First-principles data

rev-vdW-DF2//r2SCAN+rVV10 predicts that the reaction Ru(chd)(CO)2* + H2 → Ru(chd)(CO)(H2)* + CO on TiN(111), with a full layer of O in the places of the next N, and H on one O in three, carrying the product of Ru(chd)(CO)3 → Ru(chd)(CO)2* + CO (0.93 nm² cell) (remark: not checked against measurements; the ligand could probably leave far faster unaided; the saddle may be that of another motion) has a barrier height measured from the adsorbed state of 1.69 eV, an energy of the transition state with respect to the separated reactants of 1.57 eV and a max ΔE‡ from a minimum on the path of 1.73 eV.

rev-vdW-DF2//r2SCAN+rVV10 predicts that the reaction Hf(OtBu)4 → Hf(OtBu)3* + OtBu* (opening one of the surface's Si-N bonds; Hf(OtBu)4 = tetrakis(tert-butoxo)hafnium) on amorphous Si3N4 with 4.3 F and 4.3 NH per nm² (1.16 nm² cell) (remark: r2SCAN+rVV10 missed its lab check on barriers; a higher saddle may lie on the way; crowded by its periodic images; its edge-sharing tetrahedra may be unusually reactive; one patch of a glass that a learned potential made; the slab has a lower form) has a barrier height measured from the adsorbed state of 0.65 eV and an energy of the transition state with respect to the separated reactants of -0.44 eV.

ωB97M-V//r2SCAN+rVV10 gives the reaction O-H* + Ru(EtCp)2 → O-Ru(EtCp)* + EtCpH (Ru(EtCp)2 = bis(ethylcyclopentadienyl)ruthenium) on aminated monoclinic HfO2(001), with 3.8 bridging NH2 and 3.8 bridging OH per nm² (1.06 nm² cell) (remark: r2SCAN+rVV10 missed its lab check on barriers; a higher saddle may lie on the way; crowded by its periodic images; the slab has a lower form) a barrier height measured from the adsorbed state of 2.67 eV and an energy of the transition state with respect to the separated reactants of 1.57 eV.

rev-vdW-DF2//r2SCAN+rVV10 gives the reaction Ru(tmm)(CO)3 → Ru(tmm)(CO)2* + CO (Ru(tmm)(CO)3 = tricarbonyl(trimethylenemethane)ruthenium) on Si0.5Ge0.5(100) carrying OH on the Si and H on the Ge of each dimer, alternately on either side of the row (1.22 nm² cell) (remark: r2SCAN+rVV10 missed its lab check on barriers; one random arrangement of the alloy) a barrier height measured from the adsorbed state of 1.65 eV and an energy of the transition state with respect to the separated reactants of 1.09 eV.